DFT results

RbBa3TaO6 (space group R-3c, #167) was studied in r2SCAN0, where its volume equals 17.7 Å³/atom.
CoAlGeO5 (space group P-1) was studied in TASK, where its calculated band gap equals 1.43 eV.